Simulation summary

LAK on r²SCAN+rVV10 geometries run on V-doped 2H-WSe2 (P63/mmc) with 3.12% of W sites substituted (5.0×10²⁰ cm⁻³), layered bulk, periodic dopants (q = 0), undoped r2SCAN+rVV10 cell, w/o SOC (remark: not checked against measurements) finished: dopant scattering potential for holes (rms matrix element times cell volume, between states 0.95 Å⁻¹ apart and 0.27 eV from the band edge) = 48 eV Å³
DFT-r2SCAN run on GaAs (F-43m) with Si on 1.56% of the As sites (3.4×10²⁰ cm⁻³), periodic array of neutral dopants, at the undoped r2SCAN lattice, no spin-orbit coupling (remark: not checked against measurements) finished: dopant scattering potential for holes (rms matrix element times cell volume, between states 0.48 Å⁻¹ apart and 0.20 eV from the band edge) = 56 eV Å³
DFT-r2SCAN run on crystalline Si3Ge (P-4m2) with 3.8×10²⁰ cm⁻³ of B impurities at 3.12% Ge-site occupancy, periodically doped ordered alloy, neutral impurities, r2SCAN cell parameters from before doping, excluding SOC (remark: not checked against measurements) finished: dopant scattering potential for holes (rms matrix element times cell volume, between states 0.49 Å⁻¹ apart and 0.25 eV from the band edge) = 16 eV Å³
DFT-r2SCAN run on boron-doped silicon (Fd-3m) with a substitutional dopant concentration of 2.3×10²⁰ cm⁻³ (0.463 at.%), without spin-orbit coupling, periodic arrangement of neutral dopant atoms, undoped bulk r2SCAN cell dimensions (remark: not checked against measurements) finished: dopant scattering potential for holes (rms matrix element times cell volume, between states 0.39 Å⁻¹ apart and 0.12 eV from the band edge) = 43 eV Å³
DFT-r2SCAN run on SiGe (F-43m) with Ga on 3.12% of the Si sites (7.3×10²⁰ cm⁻³), ordered alloy, periodic array of neutral dopants, at the undoped r2SCAN lattice, no spin-orbit coupling (remark: not checked against measurements) finished: dopant scattering potential for holes (rms matrix element times cell volume, between states 0.57 Å⁻¹ apart and 0.34 eV from the band edge) = 66 eV Å³
LAK on r²SCAN geometries run on In-substituted SiGe (F-43m, 0.926% In occupancy on the Si site, 2.2×10²⁰ cm⁻³), periodically doped ordered alloy, neutral impurities, r2SCAN cell parameters from before doping, excluding SOC (remark: not checked against measurements) finished: dopant scattering potential for holes (rms matrix element times cell volume, between states 0.38 Å⁻¹ apart and 0.14 eV from the band edge) = 180 eV Å³
HSE06 on r²SCAN geometries run on GaAs (F-43m) with Cd on 6.25% of the Ga sites (1.4×10²¹ cm⁻³), periodic array of neutral dopants, at the undoped r2SCAN lattice, no spin-orbit coupling (remark: not checked against measurements) finished: dopant scattering potential for holes (rms matrix element times cell volume, between states 0.78 Å⁻¹ apart and 0.29 eV from the band edge) = 95 eV Å³
HSE06 on r²SCAN geometries run on boron-doped silicon (Fd-3m) with a substitutional dopant concentration of 7.7×10²⁰ cm⁻³ (1.56 at.%), without spin-orbit coupling, periodic arrangement of neutral dopant atoms, undoped bulk r2SCAN cell dimensions (remark: not checked against measurements) finished: dopant scattering potential for holes (rms matrix element times cell volume, between states 0.58 Å⁻¹ apart and 0.29 eV from the band edge) = 31 eV Å³
HSE06 on r²SCAN geometries run on InAs (F-43m) with Ge on 3.12% of the As sites (5.6×10²⁰ cm⁻³), periodic array of neutral dopants, at the undoped r2SCAN+rVV10 lattice, no spin-orbit coupling (remark: not checked against measurements) finished: dopant scattering potential for holes (rms matrix element times cell volume, between states 0.52 Å⁻¹ apart and 0.24 eV from the band edge) = 94 eV Å³
DFT-r2SCAN run on crystalline Si3Ge (P-4m2) with 2.5×10²⁰ cm⁻³ of B impurities at 0.694% Si-site occupancy, ordered alloy, periodic array of neutral dopants, site beside 4 Si, at the undoped r2SCAN lattice, site symmetry -42m, no spin-orbit coupling (remark: not checked against measurements; another form is close in energy, and other methods may prefer it) finished: dopant scattering potential for holes (rms matrix element times cell volume, between states 0.40 Å⁻¹ apart and 0.08 eV from the band edge) = 86 eV Å³
DFT-r2SCAN run on 4H-SiC (P63mc) with Al on 6.25% of the Si sites (3.0×10²¹ cm⁻³), periodic array of neutral dopants, site beside 4 C (hexagonal), at the undoped r2SCAN lattice, site symmetry 3m, no spin-orbit coupling (remark: not checked against measurements; another form is close in energy, and other methods may prefer it) finished: dopant scattering potential for holes (rms matrix element times cell volume, between states 1.18 Å⁻¹ apart and 0.60 eV from the band edge) = 68 eV Å³
TASK on r²SCAN geometries run on crystalline Si3Ge (P-4m2) with 7.5×10²⁰ cm⁻³ of B impurities at 6.25% Ge-site occupancy, periodically doped ordered alloy, neutral impurities, r2SCAN cell parameters from before doping, excluding SOC (remark: not checked against measurements) finished: dopant scattering potential for holes (rms matrix element times cell volume, between states 0.57 Å⁻¹ apart and 0.32 eV from the band edge) = 39 eV Å³